First-principles data

Task: estimate the PET-OMat-S (machine-learned potential) result for FeMnNiPd (space group Pmmm).
Answer: lowest q = 0 optical phonon frequency ν_opt (minus sign if imaginary) 135.5 cm^-1

Q: What does PBE+D3(BJ) give for Hf₂SSe₂Te (space group Cm) (uniaxial [001] strain of +1.2%)?
A: The volume is 25.2 Å^3/atom.

Task: estimate the revPBE+U result for MgMoO₆Pb₂ (space group C2/m) (remark: doubtful).
Answer: directional harmonic mean hole mass ⟨1/mh*⟩⁻¹ 0.824 m₀

Task: estimate the PBE+U result for CuFe₁₁O₁₇ (space group Cm).
Answer: maximum site-projected spin moment 4.260 Bohr magnetons

Task: estimate the PET-OMat-S+D3(BJ) (machine-learned potential) result for AsIn₃P₂ (space group P3m1).
Answer: lowest q = 0 optical phonon frequency ν_opt (minus sign if imaginary) 39.79 cm^-1

Task: estimate the EAM (force field) result for CoAl2 (space group P-3m1) (remark: doubtful: it relaxed to a cell whose proportions differ from the given one's by over 8%).
Answer: single-crystal elastic constant C44 41.32 GPa, Hill-averaged Poisson ratio 0.298, vL (polycrystal) 5.960 km s⁻¹, isotropic aggregate VS 3.197 km s⁻¹ and Debye temperature (elastic) 434.6 K

Task: estimate the HSE06 hybrid DFT result for MgS (space group P63mc).
Answer: calculated Eg (direct) 4.566 eV

Q: What does DFT (PBEsol) give for CdF₆Li₂Zn (space group R3) (uniaxial [112̄0] strain of +2.4%)?
A: The length of lattice vector a is 5.228 Å, the cell parameter along the c axis is 13.98 Å, the ρ is 4.529 g/cm^3, the mean nearest-neighbor separation is 1.978 Å, the minimum distance from Zn to its nearest neighbors is 2.003 Å and the longest Zn–neighbour distance in the first coordination sphere is 2.106 Å.

Q: What does r2SCAN meta-GGA give for CdGa₄O₈Zn (space group F4̄3m) (at a pressure of 5 GPa)?
A: The calculated Eg (direct) is 2.761 eV.

Task: estimate the HSE06 hybrid DFT result for CuC₅N₃H₄S (space group P2₁).
Answer: calculated Eg (direct) 2.532 eV

Task: estimate the DFT (PBEsol) result for RuSi₂ (space group Fm3̄m).
Answer: volume 14.9 Å^3/atom

Q: What does revPBE give for BaF₆Sn (space group R3̄) (remark: doubtful)?
A: The directional harmonic mean hole mass ⟨1/mh*⟩⁻¹ is 6.932 m₀.